[DFT-PBE] Cd8Se5Te3 (Cm), neutral Cd vacancy (site 7 of 8), 32-atom cell, from the pure elements (remark: doubtful: it includes the strain energy of another functional's geometry): E_form = 2.47 eV
[DFT-r2SCAN] GeSi2 (Cm), neutral Ge vacancy (site 4 of 4), 36-atom cell, Ge-rich (remark: doubtful: it includes the strain energy of another functional's geometry): E_form = 3.98 eV
[SCAN] ordered Zr0.5Ti0.5S2 (P21/m), S_i^× defect, relative to the pure elements, supercell of 24 atoms (remark: doubtful: it includes the strain energy of another functional's geometry): E_form = 2.36 eV
[DFT-PBE] ordered K0.5Li0.5TaO3 (R3), K_i^× defect, relative to the pure elements, supercell of 30 atoms (remark: doubtful: it includes the strain energy of another functional's geometry): E_form = 0.38 eV
[PBE+D3(BJ)] ordered In0.75Ga0.25Te0.25Se0.75 (P3m1), V_Se^× defect (site 3 of 3), relative to the pure elements, supercell of 32 atoms (remark: doubtful): E_form = 2.34 eV
[r2SCAN+rVV10] SnSiS4 (P-4m2), neutral Si-on-S antisite (next to 2 Si), 24-atom cell, from the pure elements: E_form = 3.10 eV
[WC] Ti3Nb2CN4 (Cm), V_N^× defect (site 4 of 4), relative to the pure elements, supercell of 30 atoms (remark: doubtful: it includes the strain energy of another functional's geometry): E_form = 2.96 eV
[PET-OMat-S (machine-learned potential)] ordered MgPbS0.5Se1.5 (P1), V_S^× defect (next to 2 Mg and 4 Pb), relative to the pure elements, supercell of 32 atoms: E_form = 2.47 eV
[DFT (LDA)] In2AlAs3 (I-4m2), Al_In^× defect, relative to the pure elements, supercell of 30 atoms (remark: doubtful: it includes the strain energy of another functional's geometry): E_form = -0.29 eV
[PET-MAD-S 1.6 (machine-learned potential)] B2 FeTi, V_Fe^× defect, titanium-rich, 32 atoms/cell: E_form = 0.76 eV
[PET-OMat-S (machine-learned potential)] WSSe (P-6m2), W_S^× defect, relative to the pure elements, supercell of 24 atoms (remark: doubtful: it includes the strain energy of another functional's geometry): E_form = 5.77 eV
[DFT-r2SCAN] FeCoNi6 (P4/mmm), V_Ni^× defect (next to 2 Co, 2 Fe and 8 Ni), relative to the pure elements, supercell of 32 atoms (remark: doubtful: it includes the strain energy of another functional's geometry): E_form = 1.52 eV
[r2SCAN+D3(BJ)] MgPbO2 (P4mm), V_O^× defect, relative to the pure elements, supercell of 32 atoms (remark: doubtful: it includes the strain energy of another functional's geometry): E_form = 4.98 eV
[DFT-PBEsol] SrRuO3 (Cmcm), neutral Ru vacancy, 30-atom cell, from the pure elements: E_form = 2.56 eV
[DFT (LDA)] ordered GaP0.5As0.5 (R3m), P_As^× defect (site 1 of 2), relative to the pure elements, supercell of 32 atoms (remark: doubtful: it includes the strain energy of another functional's geometry): E_form = -0.13 eV
[PET-MAD-S 1.6 (machine-learned potential)] Au6Cu (R-3m), Au_Cu^× defect, copper-rich, 28 atoms/cell: E_form = 0.05 eV
[DFT-r2SCAN] fluorite-type PtSn2 (Fm-3m), V_Pt^× defect, tin-rich, 24 atoms/cell (remark: doubtful): E_form = 0.83 eV
[DFT-PBEsol] Hf2N2O (I4/mmm), V_Hf^× defect, relative to the pure elements, supercell of 25 atoms: E_form = 14.05 eV
[MACE-MPA-0 (machine-learned potential)] CeAl2 (Fd-3m), neutral Ce vacancy, 24-atom cell, Ce-rich: E_form = 2.31 eV
[DFT-PBEsol] HfTa2NbC4 (C2/m), V_C^× defect (next to 1 Hf, 2 Nb and 3 Ta), relative to the pure elements, supercell of 32 atoms: E_form = 0.53 eV
[MACE-MPA-0 (machine-learned potential)] Hf2ZrNb2S10 (P1), V_S^× defect (site 4 of 10), relative to the pure elements, supercell of 30 atoms (remark: doubtful: it includes the strain energy of another functional's geometry): E_form = 2.54 eV
[DFT (LDA)] BaNb3O6 (Cm), V_O^× defect, relative to the pure elements, supercell of 30 atoms (remark: doubtful: it includes the strain energy of another functional's geometry): E_form = 5.92 eV
[PW91] ordered Sn0.75Ge0.25O2 (Pmm2), V_Sn^× defect (site 6 of 6), relative to the pure elements, supercell of 24 atoms (remark: doubtful: it includes the strain energy of another functional's geometry): E_form = 11.45 eV
[r2SCAN+rVV10] TiCrC2 (R-3m), V_Cr^× defect, relative to the pure elements, supercell of 28 atoms: E_form = 4.64 eV